compound & case & theory & remark & computed mean energy of the second-lowest I p level in the gap (above the valence band edge) [eV] & computed bottom of the second-lowest I p level in the gap (above the valence band edge) [eV] & computed top of the second-lowest I p level in the gap (above the valence band edge) [eV] & filling of the second-lowest I p level in the gap [%] & share on I of the second-lowest I p level in the gap [%] \\
\hline
cubic In$_2$O$_3$ (Ia-3) doped with 1.9×10²¹ cm⁻³ I (4.17% of the O sites) & neutral dopants in a periodic supercell, undoped r2SCAN lattice parameters, without SOC & HSE06 on r2SCAN geometries & not checked against measurements & 0.74 & 0.73 & 0.76 & 100 & 29 \\